{"formula": "Zr0.733Ta0.267C", "sg": "Fm-3m", "case": "random alloy", "xc": "DFT (r2SCAN)", "mixing enthalpy [meV atom⁻¹]": -28.4, "Ω (regular solution model) [eV per shared site]": -0.290, "crystal density [g cm⁻³]": 8.47, "relative excess volume V^E/V_Vegard [%]": -0.5}